compound & symmetry & case & functional & remark & result \\
\hline
In$_{7}$GaSe$_{8}$ & P3m1 & neutral missing In atom (site 7 of 7), cell size N$_{atoms}$ = 48 & r²SCANh & doubtful: the step to a band edge, which was taken from another method's bands, may not hold here & calculated E$_{LUMO}$ − E$_{HOMO}$ 0.000 eV \\
Nb$_{6}$VPt(100) surface & I4/mmm & thickness t = 9.1 Å & r2SCAN & - & WF 4.4 eV \\
monoclinic strontium orthosilicate & - & - & DD-r²SCANH & - & calculated largest energy gap near the Fermi level 7.969 eV; calculated E$_{LUMO}$ − E$_{HOMO}$ 7.969 eV \\
KAgInCl$_{6}$(100) surface & C2 & thickness t = 13.8 Å & HSE06 & - & valence band maximum below the vacuum level 6.8 eV \\
HfRu$_{2}$Ge & Fm-3m & - & r2SCAN & - & a 6.215 Å; D$_{calc}$ 12.54 g cm⁻³; avg. NN distance r$_{NN}$ 2.691 Å; smallest interatomic separation 2.691 Å \\
Ca$_{2}$GeAs$_{2}$ & Cmc2$_{1}$ & - & PBEsol & - & ΔE$_{f}$ -0.8 eV atom⁻¹ \\
Y$_{3}$AuZn$_{2}$AlGa$_{2}$ & Amm2 & - & BEEF-vdW & - & ΔE$_{f}$ -0.6 eV atom⁻¹ \\
MgCo$_{2}$B$_{2}$ & I4/mmm & - & PBEsol & - & atomic volume 10 A^3/atom \\
Fe$_{2}$CoNi(11-20) surface & R3m & thickness t = 3.7 Å & HSE06 & - & total magnetic moment per atom 2.3 μB/atom \\
MgInGaO$_{4}$ & Imma & substitutional Zn impurity at the In site, on 1 of 4 sublattice sites & optB88-vdW & doubtful: it includes the strain energy of another functional's geometry & substitutional energy 1.3 eV \\
Rb$_{7}$Au$_{5}$O$_{2}$ & Immm & substitutional N impurity at the O site, on 1 of 4 sublattice sites & LDA & doubtful: it includes the strain energy of another functional's geometry & substitutional energy 4.4 eV \\
InAlS2 & C2 & (100) surface, 15.0 Å film & PBEsol & - & E$_{surf}$ 0.1 J/m² \\